DFT results

BaZnCdGa$_{2}$ in Imm2 was studied in DFT-PBEsol (remark: without LO-TO splitting), where its maximum zone-center phonon frequency (no LO-TO splitting) equals 175 cm⁻¹.